Simulation summary

| formula | symmetry | case | theory | result |
|---|---|---|---|---|
| β-elemental tin | - | uniaxial [110] strain of -0.8% | PET-OMAD-S (machine-learned potential) | strain energy per atom 0.294 meV/atom; uniaxial stress σ (positive in tension) -0.441 GPa |
| lanthanum cobalt arsenide (LaCo₂As₂) | I4/mmm | (001) plane strained biaxially by +3% | SevenNet-0 (machine-learned potential) | strain energy per atom 7.901 meV/atom; avg. in-plane stress (+ = tension) 2.850 GPa |
| PtSe2 | - | sheet, +1% uniaxial strain in its plane, at right angles to a shortest lattice vector | PET-OMAD-S (machine-learned potential) | strain energy per atom 0.610 meV/atom; 2D uniaxial stress σ (positive in tension) 0.486 N/m |
| 413 MAX phase Ti₄AlN₃ | - | (0001) plane strained biaxially by -2% | WC | strain energy per atom 13.64 meV/atom; avg. in-plane stress (+ = tension) -10.32 GPa |